Simulation summary

Task: estimate the r2SCAN on HSE06 geometries result for Al(Hf)-C(O) in ordered Hf0.5Zr0.5O2 [Pc] (polar orthorhombic phase, Hf and Zr in alternate (001) planes, charge 0, spin 1/2, on the O site with 2 Hf and 1 Zr at a mean 2.11 Å, about C1 symmetry, nucleus: O with 1 Hf at 2.03 Å and 2 Zr at 2.04 to 2.13 Å, 3.06 Å from the atom with the most spin) (remark: in a test radical the isotropic part was over 25% off the all-electron value).
Answer: isotropic ¹⁷O hyperfine coupling a -11.1 MHz and axial ¹⁷O hyperfine coupling b (A∥ = a + 2b) -2.11 MHz

Task: estimate the HSE06 result for N on O's site next to N on O's site in theta-Al2O3 [C2/m] (charge -1, spin 1/2, on the O site with 3 Al at a mean 1.79 Å and the O site with 3 Al at a mean 1.79 Å, about C2h symmetry, nucleus: O with 3 Al at 1.78 to 1.87 Å, 2.92 Å from the atom with the most spin, mean of 4 alike) (remark: this charge is never the stable one).
Answer: isotropic ¹⁷O hyperfine coupling a -2.14 MHz, axial ¹⁷O hyperfine coupling b (A∥ = a + 2b) -1.14 MHz, quadrupole coupling eQVzz/h of ¹⁷O 3.00 MHz, field-gradient asymmetry η 0.14, net spin on the atom (in its Voronoi cell) 0.006 electrons and net p spin on the atom (in its PAW sphere) 0.004 electrons

Task: estimate the r2SCAN on HSE06 geometries result for Y(Hf)-Zr(Hf) in polar orthorhombic HfO2 [Pca21] (charge +1, spin 1, about C1 symmetry, nucleus: O with 2 Hf at 2.10 to 2.14 Å, 1 O at 2.31 Å and 1 Y at 2.37 Å, 4.39 Å from the atom with the most spin) (remark: the electron may be partly the host's own; in a test radical the isotropic part was over 25% off the all-electron value).
Answer: isotropic ¹⁷O hyperfine coupling a -38.3 MHz and axial ¹⁷O hyperfine coupling b (A∥ = a + 2b) -40.5 MHz

Q: What does PBEsol on HSE06 geometries give for C(O)-La(Zr) in monoclinic ZrO2 (charge 0, spin 1/2, on the O site with 4 Zr at a mean 2.21 Å, about C1 symmetry, nucleus: O with 3 Zr at 2.03 to 2.16 Å, 4.55 Å from the atom with the most spin)?
A: The isotropic ¹⁷O hyperfine coupling a is -11.5 MHz, the axial ¹⁷O hyperfine coupling b (A∥ = a + 2b) is -2.62 MHz, the quadrupole coupling eQVzz/h of ¹⁷O is -0.73 MHz and the net spin on the atom (in its Voronoi cell) is 0.017 electrons.

Task: estimate the DD-PBE0 on HSE06 geometries result for the point defect Ni(Si) in Si2N2O [Cmc21] (charge -2, spin 1, about C1 symmetry, nucleus: O with 1 Si at 1.57 Å and 1 Ni at 1.88 Å, 1.88 Å from the atom with the most spin).
Answer: isotropic ¹⁷O hyperfine coupling a -14.8 MHz, axial ¹⁷O hyperfine coupling b (A∥ = a + 2b) -2.22 MHz, quadrupole coupling eQVzz/h of ¹⁷O -2.57 MHz and net spin on the atom (in its Voronoi cell) 0.042 electrons

Task: estimate the PBEsol on HSE06 geometries result for Li(Ga)-Sn(Ga) in beta-Ga2O3 (charge +1, spin 1, on the Ga site with 4 O at a mean 1.84 Å and the Ga site with 6 O at a mean 2.00 Å, about Cs symmetry, nucleus: O with 3 Ga at 1.85 to 1.96 Å, 2.51 Å from the atom with the most spin, mean of 2 alike).
Answer: isotropic ¹⁷O hyperfine coupling a -11.8 MHz, axial ¹⁷O hyperfine coupling b (A∥ = a + 2b) -14.0 MHz, quadrupole coupling eQVzz/h of ¹⁷O 2.75 MHz and net spin on the atom (in its Voronoi cell) 0.173 electrons

Task: estimate the PBEsol on HSE06 geometries result for B(Mg)-Na(Mg) in B1 MgO (charge -1, spin 1/2, about Cs symmetry, nucleus: O with 1 B at 1.52 Å, 4 Mg at 2.08 to 2.44 Å and 1 Na at 2.19 Å, 1.52 Å from the atom with the most spin, mean of 2 alike).
Answer: isotropic ¹⁷O hyperfine coupling a -69.0 MHz, axial ¹⁷O hyperfine coupling b (A∥ = a + 2b) -4.39 MHz, quadrupole coupling eQVzz/h of ¹⁷O -4.80 MHz and net spin on the atom (in its Voronoi cell) 0.037 electrons

Q: What does r2SCAN on HSE06 geometries give for Si(La)-Zr(La) in hexagonal La2O3 [P-3m1] (charge +1, spin 1/2, about Cs symmetry, nucleus: O with 1 Zr at 2.04 Å and 3 La at 2.42 to 2.47 Å, 2.04 Å from the atom with the most spin, mean of 2 alike) (remark: this charge is never the stable one; in a test radical the isotropic part was over 25% off the all-electron value)?
A: The isotropic ¹⁷O hyperfine coupling a is -5.77 MHz and the axial ¹⁷O hyperfine coupling b (A∥ = a + 2b) is -4.86 MHz.

Q: What does PBEsol on HSE06 geometries give for Mg on In's site next to interstitial F in bixbyite In2O3 [Ia-3] (charge -1, spin 1/2, on the In site with 6 O at a mean 2.18 Å, about C1 symmetry, nucleus: O with 1 Mg at 2.01 Å and 2 In at 2.18 to 2.26 Å, with the most spin) (remark: a lower, rearranged state exists)?
A: The isotropic ¹⁷O hyperfine coupling a is -29.5 MHz, the axial ¹⁷O hyperfine coupling b (A∥ = a + 2b) is -105 MHz, the quadrupole coupling eQVzz/h of ¹⁷O is -10.4 MHz and the net spin on the atom (in its Voronoi cell) is 0.713 electrons.

Task: estimate the DD-PBE0 on HSE06 geometries result for B(Si)-F(O) in HfSiO4 [I41/amd] (charge -1, spin 1/2, about Cs symmetry, nucleus: O with 1 Si at 1.65 Å and 2 Hf at 2.08 to 2.25 Å, 2.85 Å from the atom with the most spin, mean of 2 alike) (remark: this charge is never the stable one).
Answer: isotropic ¹⁷O hyperfine coupling a -49.9 MHz, axial ¹⁷O hyperfine coupling b (A∥ = a + 2b) -6.80 MHz, quadrupole coupling eQVzz/h of ¹⁷O 3.05 MHz and net spin on the atom (in its Voronoi cell) 0.053 electrons

Task: estimate the HSE06 result for Ge(Si)-S(O) in low quartz (SiO2) (charge -1, spin 1/2, about C1 symmetry, nucleus: O with 2 Si at 1.60 to 1.62 Å, 4.24 Å from the atom with the most spin) (remark: a lower, rearranged state exists).
Answer: isotropic ¹⁷O hyperfine coupling a -6.66 MHz, axial ¹⁷O hyperfine coupling b (A∥ = a + 2b) -1.11 MHz, quadrupole coupling eQVzz/h of ¹⁷O -5.01 MHz, field-gradient asymmetry η 0.39, net spin on the atom (in its Voronoi cell) 0.007 electrons and net s spin on the atom (in its PAW sphere) 0.001 electrons

Task: estimate the DD-PBE0 on HSE06 geometries result for the point defect Cr(Sn) in rutile SnO2 [P42/mnm] (charge 0, spin 1, about D2h symmetry, nucleus: O with 1 Cr at 1.96 Å and 2 Sn at 2.08 Å, 1.96 Å from the atom with the most spin, mean of 4 alike).
Answer: isotropic ¹⁷O hyperfine coupling a 2.46 MHz, axial ¹⁷O hyperfine coupling b (A∥ = a + 2b) 1.80 MHz, quadrupole coupling eQVzz/h of ¹⁷O 5.96 MHz and net spin on the atom (in its Voronoi cell) 0.001 electrons

Q: What does r2SCAN on HSE06 geometries give for the point defect P(Si) in zircon (ZrSiO4) (charge -2, spin 1/2, about C1 symmetry, nucleus: O with 1 P at 1.83 Å and 2 Zr at 2.04 to 2.09 Å, 1.83 Å from the atom with the most spin) (remark: this charge is never the stable one; in a test radical the isotropic part was over 25% off the all-electron value)?
A: The isotropic ¹⁷O hyperfine coupling a is -125 MHz and the axial ¹⁷O hyperfine coupling b (A∥ = a + 2b) is -17.0 MHz.